Q: What does HSE06 give for PbCd₃S₄ in No. 8?
A: The lattice parameter along the a axis is 15.10 Å, the b lattice parameter is 4.258 Å, the c is 6.970 Å, the crystallographic density Dx is 5.273 g/cm^3, the mean distance to the closest neighbouring atom is 2.564 Å and the interaxial angle β in the conventional cell is 109.0 degrees.

Task: estimate the r²SCAN result for Cl substituting for N in Zr4AlN2 in Cmcm (1 in 8).
Answer: lattice parameter along the a axis 3.416 Å, b lattice parameter 11.33 Å, c 11.79 Å, mean dopant–neighbour distance over the 6 closest atoms 2.529 Å and relative change in mean atomic volume 2.862 %

Q: What does HSE06 give for Cd2ZnTe3 in C2?
A: The lattice parameter along the a axis is 14.38 Å, the b lattice parameter is 6.415 Å, the c is 9.089 Å, the crystallographic density Dx is 5.626 g/cm^3, the mean distance to the closest neighbouring atom is 2.728 Å and the interaxial angle β in the conventional cell is 108.6 degrees.

Q: What does r2SCAN+D3(BJ) give for a substitutional Br impurity at the S site (Br_S) (site 4 of 8) in WMo₂VS₈ in No. 156 (substituted fraction x = 1/24)?
A: The lattice parameter along the a axis is 3.173 Å, the c is 24.67 Å, the mean dopant–neighbour distance over the 3 closest atoms is 2.555 Å and the relative change in mean atomic volume is 0.731 %.

Q: What does r²SCAN give for a substitutional Fe impurity at the Ta site (Fe_Ta) (site 3 of 3) in α-Ta₅Si₃ (5% Fe doping)?
A: The lattice parameter along the a axis is 6.520 Å, the c is 11.81 Å, the mean dopant–neighbour distance over the 11 closest atoms is 2.838 Å and the relative change in mean atomic volume is -0.630 %.

Task: estimate the r²SCAN result for Be2SeTe in I-42d.
Answer: lattice parameter along the a axis 5.413 Å and c 10.81 Å

Task: estimate the r²SCAN result for Ca2YAu2AgIn3 in Cm.
Answer: lattice parameter along the a axis 7.978 Å, b lattice parameter 13.76 Å and c 3.821 Å

Q: What does r²SCAN give for a substitutional Mg impurity at the In site (Mg_In) in BaAuIn₂Ge in No. 107 (substituted fraction x = 1/10)?
A: The lattice parameter along the a axis is 4.675 Å, the c is 11.80 Å, the mean dopant–neighbour distance over the 4 closest atoms is 2.835 Å and the relative change in mean atomic volume is -0.715 %.

Task: estimate the r2SCAN+D3(BJ) result for cinnabar-type HgSe in No. 154.
Answer: lattice parameter along the a axis 4.320 Å and c 9.825 Å

Q: What does r²SCAN give for Sn substituting for In (site 1 of 5) in In5AlAs2Sb4 in Pm (1 in 10)?
A: The lattice parameter along the a axis is 7.803 Å, the b lattice parameter is 4.513 Å, the c is 11.00 Å, the mean dopant–neighbour distance over the 4 closest atoms is 2.828 Å and the relative change in mean atomic volume is 1.287 %.

Q: What does r²SCAN give for a substitutional Cu impurity at the Pt site (Cu_Pt) in Pt₂Al in No. 225 (substituted fraction x = 1/16)?
A: The lattice parameter along the a axis is 5.767 Å, the mean dopant–neighbour distance over the 4 closest atoms is 2.519 Å and the relative change in mean atomic volume is -0.508 %.

Task: estimate the r²SCAN result for a substitutional Cl impurity at the O site (Cl_O) (site 2 of 3) in Ba₃Ru₂O₇ in No. 139 (7.14% Cl doping).
Answer: lattice parameter along the a axis 4.011 Å, c 25.59 Å, average distance from the dopant site to its nearest neighbor 3.213 Å and relative change in mean atomic volume 19.16 %

Q: What does r²SCAN give for a substitutional vanadium impurity at the Nb site in Ta₅Nb₂N₇ in No. 187 (25% V doping)?
A: The lattice parameter along the a axis is 2.930 Å, the c is 20.06 Å, the mean dopant–neighbour distance over the 6 closest atoms is 2.139 Å and the relative change in mean atomic volume is -1.364 %.

Task: estimate the r²SCAN result for a substitutional Sc impurity at the Ca site (Sc_Ca) in CaPd₄P₂ in No. 136 (substituted fraction x = 1/4).
Answer: lattice parameter along the a axis 7.725 Å, c 3.728 Å, mean dopant–neighbour distance over the 20 closest atoms 3.250 Å and relative change in mean atomic volume -1.003 %

Q: What does r²SCAN give for Sc₃InGaN₅ in No. 44?
A: The lattice parameter along the a axis is 3.163 Å, the b lattice parameter is 4.525 Å and the c is 15.77 Å.

Task: estimate the r²SCAN result for Mg₃NbCo₈ in No. 156.
Answer: lattice parameter along the a axis 4.805 Å and c 7.830 Å